{"formula": "SrBi2O4", "sg": "R-3m", "case": "sheet, 1 layer", "xc": "rVV10", "electron affinity [eV]": 1.87}
{"formula": "Nb2WMo8", "sg": "C2/m", "case": "(001) surface, 13.6 Å film", "xc": "DFT-r2SCAN", "work function [eV]": 3.64}
{"formula": "beta-Si3N4", "sg": "P63/m", "case": "Nb substituting for Si, 4.17% Nb", "xc": "r2SCANh", "remark": "doubtful: differences from other cells or methods may come from unequal k-meshes, smearings or other settings", "largest spin moment on one atom [μB]": 0.469}
{"formula": "intermetallic LaRh2Zn5", "sg": "Immm", "case": "In substitutional on Zn (9-fold site), 1/20 substitution", "xc": "DFT-r2SCAN", "density of states within about 0.4 eV of the Fermi level [states/eV per atom]": 0.454}